Calculated properties

ScGaN2 (Pmc21) by HSE06 hybrid DFT -> median optical transition energy 7.252 eV
CeZrS4 (P4/mmm), (1+1) SL by LAK -> median optical transition energy 3.034 eV
ZnCdC2N4 (R-3m), 1 + 1 superlattice by HSE03 -> median optical transition energy 8.129 eV
Be4IrAl (F-43m) by HSE06+BSE -> median optical transition energy 4.042 eV
SnSiO4 (Cmmm) by DD-RSH-CAM -> median optical transition energy 14.91 eV
AlSb (P42/mnm) by EV93 -> median optical transition energy 3.761 eV
zinc-blende BAs by HSE06 hybrid DFT -> median optical transition energy 6.731 eV, direction-averaged hole mass m_h (harmonic mean) 0.226 m_e
BaCdBiH (P4/nmm) by r²SCAN+D4 -> median optical transition energy 2.996 eV